Relaxed structures from a DFT study of N on Se's site next to Ta on W's site in WSe2 (P63/mmc); 2H polytype, at the measured lattice

They can include metastable forms, forms that only their symmetry keeps from distorting, and reference structures, such as a clean host or a free molecule. Many lattices were held, and may come from another functional. Learned potentials proposed many of the starting structures, and made any amorphous part.

A supercell with the defect (1 N, 47 Se, 1 Ta and 23 W atoms), relaxed in r2SCAN:
72
Lattice="-9.846 5.6846 0 -9.846 -5.6846 0 3.282 0 12.96" pbc="T T T"
Se -6.595 3.765 1.353
Se -8.193 -4.754 1.609
Se -13.097 -1.919 1.602
Se -9.837 -1.915 1.611
Se -6.568 -1.873 1.604
Se -3.289 -1.883 1.608
Se -11.507 0.932 1.6
Se -8.215 0.934 1.591
Se -1.62 0.927 1.607
Se -14.768 0.979 1.6
Se -4.924 0.96 1.61
Se -9.859 3.78 1.592
Ta -14.868 -1.011 3.24
W -9.855 1.884 3.249
W -6.592 2.009 3.212
W -8.112 4.645 3.215
W -9.819 -3.812 3.276
W -6.564 -3.763 3.267
W -11.468 -0.957 3.271
W -1.637 -0.961 3.272
W -8.207 -0.945 3.27
W -4.925 -0.924 3.273
W -13.122 1.911 3.27
W -3.251 1.872 3.272
N -6.582 3.773 4.141
Se -8.157 -4.814 4.905
Se -13.138 -1.914 4.92
Se -9.835 -1.908 4.938
Se -6.57 -1.872 4.936
Se -3.288 -1.884 4.94
Se -14.787 0.944 4.917
Se -11.49 0.943 4.93
Se -1.619 0.922 4.938
Se -8.189 0.992 4.904
Se -4.964 1.017 4.905
Se -9.793 3.774 4.905
Se -9.854 -3.787 8.04
Se -6.575 -3.788 8.039
Se -14.786 -0.947 8.04
Se -11.5 -0.945 8.043
Se -8.215 -0.942 8.043
Se -4.934 -0.942 8.041
Se -1.65 -0.947 8.04
Se -13.139 1.898 8.041
Se -9.855 1.9 8.043
Se -6.576 1.905 8.039
Se -3.294 1.9 8.038
Se -8.21 4.737 8.04
W -8.216 -4.737 9.705
W -13.143 -1.892 9.708
W -9.858 -1.892 9.706
W -6.576 -1.893 9.706
W -3.295 -1.893 9.706
W -1.653 0.949 9.702
W -14.783 0.951 9.705
W -11.5 0.951 9.707
W -8.216 0.951 9.709
W -4.939 0.951 9.704
W -9.857 3.794 9.707
W -6.578 3.791 9.712
Se -9.857 -3.788 11.372
Se -6.576 -3.787 11.375
Se -14.783 -0.94 11.372
Se -11.496 -0.943 11.372
Se -8.216 -0.946 11.374
Se -4.934 -0.943 11.372
Se -1.653 -0.943 11.373
Se -13.141 1.898 11.375
Se -9.857 1.899 11.375
Se -6.575 1.896 11.378
Se -3.293 1.892 11.367
Se -8.218 4.74 11.377

A supercell with the defect (1 N, 47 Se, 1 Ta and 23 W atoms), relaxed in HSE06:
72
Lattice="-9.846 5.6846 0 -9.846 -5.6846 0 3.282 0 12.96" pbc="T T T"
Se -6.597 3.762 1.363
Se -8.188 -4.756 1.623
Se -13.094 -1.923 1.615
Se -9.834 -1.917 1.623
Se -6.566 -1.871 1.615
Se -3.288 -1.883 1.62
Se -11.508 0.93 1.611
Se -8.216 0.934 1.603
Se -1.615 0.925 1.617
Se -14.77 0.984 1.613
Se -4.922 0.962 1.624
Se -9.857 3.779 1.605
Ta -14.868 -1.011 3.24
W -9.856 1.882 3.249
W -6.594 2.01 3.211
W -8.109 4.64 3.216
W -9.817 -3.815 3.276
W -6.564 -3.758 3.268
W -11.466 -0.957 3.27
W -1.637 -0.961 3.271
W -8.205 -0.946 3.269
W -4.924 -0.923 3.272
W -13.119 1.911 3.27
W -3.244 1.867 3.271
N -6.58 3.772 4.128
Se -8.154 -4.813 4.893
Se -13.13 -1.918 4.905
Se -9.832 -1.91 4.924
Se -6.569 -1.869 4.925
Se -3.287 -1.883 4.927
Se -11.489 0.941 4.919
Se -1.614 0.918 4.927
Se -14.784 0.95 4.904
Se -8.19 0.989 4.891
Se -4.958 1.017 4.891
Se -9.796 3.772 4.891
Se -9.856 -3.786 8.052
Se -6.577 -3.788 8.052
Se -14.787 -0.946 8.053
Se -11.502 -0.945 8.056
Se -8.217 -0.941 8.055
Se -4.936 -0.942 8.053
Se -1.652 -0.946 8.054
Se -13.141 1.899 8.054
Se -9.857 1.9 8.056
Se -6.578 1.904 8.053
Se -3.296 1.901 8.051
Se -8.213 4.738 8.054
W -8.218 -4.735 9.706
W -13.145 -1.892 9.709
W -9.86 -1.892 9.706
W -6.578 -1.892 9.706
W -3.297 -1.892 9.706
W -14.784 0.951 9.705
W -11.501 0.952 9.707
W -8.218 0.952 9.709
W -4.94 0.952 9.704
W -1.654 0.95 9.702
W -9.858 3.794 9.708
W -6.58 3.792 9.712
Se -9.859 -3.787 11.36
Se -6.577 -3.786 11.361
Se -14.785 -0.939 11.36
Se -11.498 -0.942 11.36
Se -8.218 -0.945 11.362
Se -4.937 -0.943 11.36
Se -1.655 -0.942 11.36
Se -13.142 1.899 11.362
Se -9.86 1.899 11.363
Se -6.577 1.897 11.365
Se -3.295 1.893 11.356
Se -8.219 4.741 11.364

A supercell with the defect (1 N, 47 Se, 1 Ta and 23 W atoms), relaxed in PBEsol:
72
Lattice="-9.846 5.6846 0 -9.846 -5.6846 0 3.282 0 12.96" pbc="T T T"
Se -6.594 3.764 1.352
Se -8.19 -4.753 1.608
Se -13.094 -1.921 1.599
Se -9.834 -1.915 1.609
Se -6.564 -1.874 1.602
Se -3.286 -1.884 1.607
Se -11.506 0.93 1.598
Se -8.212 0.934 1.589
Se -1.618 0.927 1.607
Se -14.766 0.98 1.597
Se -4.92 0.959 1.609
Se -9.856 3.78 1.59
Ta -14.862 -1.009 3.24
W -9.852 1.883 3.25
W -6.588 2.005 3.214
W -8.112 4.647 3.218
W -9.817 -3.811 3.279
W -6.56 -3.764 3.269
W -11.466 -0.959 3.272
W -1.633 -0.962 3.275
W -8.204 -0.945 3.272
W -4.921 -0.925 3.275
W -13.12 1.911 3.271
W -3.248 1.873 3.275
N -6.581 3.772 4.133
Se -8.156 -4.812 4.91
Se -13.132 -1.913 4.926
Se -9.831 -1.908 4.944
Se -6.567 -1.873 4.943
Se -3.285 -1.886 4.945
Se -14.78 0.946 4.922
Se -11.488 0.942 4.935
Se -1.616 0.921 4.945
Se -8.188 0.989 4.908
Se -4.96 1.013 4.91
Se -9.795 3.773 4.909
Se -9.857 -3.785 8.034
Se -6.578 -3.789 8.033
Se -14.786 -0.946 8.039
Se -11.503 -0.945 8.037
Se -8.218 -0.941 8.036
Se -4.937 -0.941 8.034
Se -1.653 -0.946 8.033
Se -13.142 1.898 8.035
Se -9.857 1.9 8.039
Se -6.58 1.904 8.038
Se -3.298 1.902 8.033
Se -8.214 4.738 8.038
W -8.22 -4.735 9.704
W -13.146 -1.892 9.708
W -9.862 -1.891 9.704
W -6.579 -1.893 9.702
W -3.298 -1.892 9.703
W -1.657 0.95 9.699
W -14.786 0.952 9.704
W -11.503 0.951 9.705
W -8.219 0.951 9.707
W -4.942 0.952 9.703
W -9.861 3.795 9.706
W -6.581 3.792 9.713
Se -9.86 -3.787 11.373
Se -6.579 -3.785 11.376
Se -14.785 -0.939 11.376
Se -11.499 -0.943 11.375
Se -8.218 -0.946 11.376
Se -4.937 -0.944 11.373
Se -1.657 -0.942 11.374
Se -13.143 1.899 11.376
Se -9.86 1.9 11.376
Se -6.579 1.895 11.381
Se -3.295 1.892 11.371
Se -8.221 4.742 11.38

A supercell with the defect (1 N, 47 Se, 1 Ta and 23 W atoms), relaxed in RPBE:
72
Lattice="-9.846 5.6846 0 -9.846 -5.6846 0 3.282 0 12.96" pbc="T T T"
Se -6.594 3.768 1.341
Se -8.193 -4.749 1.587
Se -13.096 -1.916 1.579
Se -9.836 -1.913 1.587
Se -6.566 -1.871 1.58
Se -3.288 -1.88 1.583
Se -11.507 0.934 1.577
Se -8.214 0.937 1.567
Se -1.621 0.931 1.585
Se -14.766 0.982 1.578
Se -4.922 0.963 1.588
Se -9.858 3.785 1.569
Ta -14.86 -1.004 3.245
W -9.854 1.887 3.25
W -6.591 2.005 3.217
W -8.116 4.652 3.22
W -9.819 -3.807 3.279
W -6.563 -3.76 3.268
W -11.466 -0.954 3.272
W -1.637 -0.959 3.273
W -8.207 -0.942 3.271
W -4.922 -0.921 3.274
W -13.12 1.916 3.272
W -3.25 1.876 3.275
N -6.581 3.776 4.16
Se -8.158 -4.808 4.932
Se -13.134 -1.909 4.947
Se -14.783 0.95 4.944
Se -8.19 0.992 4.93
Se -4.961 1.017 4.931
Se -9.797 3.777 4.929
Se -9.833 -1.905 4.964
Se -6.569 -1.869 4.961
Se -3.287 -1.881 4.965
Se -11.49 0.946 4.955
Se -1.618 0.924 4.964
Se -9.855 -3.79 8.015
Se -6.577 -3.792 8.014
Se -14.788 -0.951 8.013
Se -1.651 -0.951 8.016
Se -11.5 -0.949 8.018
Se -8.216 -0.945 8.017
Se -4.936 -0.946 8.015
Se -13.14 1.894 8.016
Se -9.856 1.897 8.019
Se -6.578 1.903 8.011
Se -3.295 1.897 8.012
Se -8.211 4.733 8.014
W -8.218 -4.74 9.704
W -13.146 -1.895 9.706
W -9.859 -1.896 9.705
W -6.577 -1.896 9.704
W -3.297 -1.896 9.705
W -14.784 0.946 9.702
W -11.501 0.948 9.706
W -8.217 0.948 9.707
W -4.941 0.949 9.701
W -1.654 0.946 9.7
W -9.857 3.791 9.706
W -6.579 3.788 9.71
Se -9.857 -3.791 11.396
Se -6.576 -3.79 11.396
Se -14.784 -0.942 11.395
Se -11.498 -0.947 11.394
Se -8.216 -0.949 11.397
Se -4.935 -0.945 11.395
Se -1.654 -0.946 11.395
Se -13.142 1.894 11.397
Se -9.857 1.896 11.398
Se -6.576 1.893 11.399
Se -3.295 1.889 11.389
Se -8.217 4.737 11.4
